Simulation summary

Within r2SCAN meta-GGA, Ag2Au8Mg (C2/m) is found to have a zz component of the Mg electric-field-gradient tensor in its principal axis system of -0.07 ×10²¹ V/m², a ηQ(Mg) of 0.39, a Mg quadrupolar coupling constant CQ (absolute value) of 0.317 MHz, a position of the highest-frequency peak in the magnesium NQR spectrum of 0.093 MHz, a zz component of the Ag electric-field-gradient tensor in its principal axis system of -1.06 ×10²¹ V/m² and a ηQ(Ag) of 0.63.